We ran DFT-r2SCAN on AlBSb2 [P-4m2] and found that its min. optical phonon freq. at Γ (imag. as negative) is 57.16 cm^-1.

When monoclinic ordered ZnS₀.₂₅Te₀.₇₅ [Cm] is calculated with DFT-r2SCAN, the min. optical phonon freq. at Γ (imag. as negative) is 46.39 cm^-1.

When B6As5N [P31m] is calculated with PET-OMAD-S (machine-learned potential), the formation enthalpy is -0.1 eV/atom.

When tetragonal CaLa₂InS [P4/mmm] is calculated with DFT-r2SCAN, the formation enthalpy is -1.1 eV/atom.

When BaOCl [C2/m] is calculated with DD-r²SCANH, the calculated direct band gap is 6.321 eV.

We ran DFT-PBEsol on Ba2MgO3 [Immm] (remark: without LO-TO splitting) and found that its highest-frequency Γ mode without LO–TO splitting is 415 cm^-1.

We ran rVV10 on orthorhombic Li₂MgBr₄ [Cmmm] (remark: without LO-TO splitting) and found that its highest-frequency Γ mode without LO–TO splitting is 335 cm^-1.

When scheelite SrWO4 [I41/a] (-0.75% uniaxial strain along [110]) is calculated with DFT-PBEsol, the strain energy is 0.255 meV per atom and the axial stress under uniaxial loading (tensile positive) is -0.754 GPa.

We ran DFT-HSE06 on 2H-Si₀.₅Ge₀.₅ (+2.4% biaxial (0001) strain at constant perpendicular cell length) and found that its calculated direct band gap is 0.736 eV.

We ran DFT (LDA) on tetragonal BePbN₂ [I4̄2d] (remark: without LO-TO splitting) and found that its highest-frequency Γ mode without LO–TO splitting is 664 cm^-1.

We ran TM on Hg2ZnSSe2 [P3m1] (remark: doubtful: it includes the strain energy of another functional's geometry) and found that its formation enthalpy is -0.3 eV/atom.

We ran DFT-r2SCAN on tetragonal Hf₃Rh₂Cu [P4/mmm] (remark: without LO-TO splitting) and found that its highest-frequency Γ mode without LO–TO splitting is 160 cm^-1.

We ran PET-OMat-S (machine-learned potential) on rhombohedral Al₅N₂P₂As [R3m] (-2% strain applied along the [11̄00] axis) and found that its min. optical phonon freq. at Γ (imag. as negative) is 48.05 cm^-1.

When SrO [P63mc] is calculated with r²SCAN+D3(BJ)-ATM, the min. optical phonon freq. at Γ (imag. as negative) is 47.33 cm^-1, the relative permittivity εr (electronic contribution, averaged over directions) is 3.142, the static refractive index n(0) averaged over directions is 1.773 and the Δn (ne − no) is 0.014. As measured, SrO (Fm-3m) has an electronic permittivity of 3.3 (square of refractive index) and a refractive index of 1.871 (at 589 nm).

We ran r²SCAN+SOC on orthorhombic Ag₂HgGeS₂Te₂ [Fmm2] and found that its V/N is 28 Å3/atom.

We ran DFT-r2SCAN on Cs2Pt3Se4 [Fmmm] and found that its length of lattice vector a is 6.678 Å, its lattice parameter b is 11.43 Å, its unit-cell parameter c is 14.11 Å, its ρ_calc is 7.197 g/cm3, its mean nearest-neighbour distance is 2.777 Å and its mean separation ⟨d⟩ between platinum and its 4 closest neighbors is 2.476 Å.